Crystal; Space group; System; Method; Remark; Result
Ca3MgTe4; P4/mmm; I on Te's site; a hydrogen-like model (on r2SCAN+rVV10's band mass); a hydrogen-like estimate; "HSE06 depth of the defect's deepest level from the nearer band edge 0.00 eV; dopant donor ionisation energy from the conduction-band edge calculated with HSE06 0.00 eV"
Cd3(AsO4)(BO3); Pna21; F on O's site; a hydrogen-like model (on r2SCAN's band mass); a hydrogen-like estimate; "HSE06 depth of the defect's deepest level from the nearer band edge 0.05 eV; dopant donor ionisation energy from the conduction-band edge calculated with HSE06 0.05 eV"
SrNb2O6; P21/c; interstitial Sc; the study of a defect in HSE06 (with r2SCAN's lattice and size correction); -; HSE06 depth of the defect's deepest level from the nearer band edge 0.53 eV
B1 Hg3 O7 P1; Pna2₁, no. 33; point defect F_{O}; a hydrogen-like model (on r2SCAN's band mass); a hydrogen-like estimate; "HSE06 depth of the defect's deepest level from the nearer band edge 0.03 eV; dopant donor ionisation energy from the conduction-band edge calculated with HSE06 0.03 eV"
Ca1 Ge1 O5 Ti1; C2/c, no. 15; point defect La_{Ca}; the study of a defect in HSE06 (with r2SCAN's lattice and size correction); -; "HSE06 depth of the defect's deepest level from the nearer band edge 0.44 eV; dopant donor ionisation energy from the conduction-band edge calculated with HSE06 0.44 eV"
Bi3AsTe3; P21/m; Cl on Te's site; a hydrogen-like model (on r2SCAN+rVV10's band mass); a hydrogen-like estimate; "HSE06 depth of the defect's deepest level from the nearer band edge 0.00 eV; Cl donor level below the conduction band minimum (HSE06) 0.00 eV"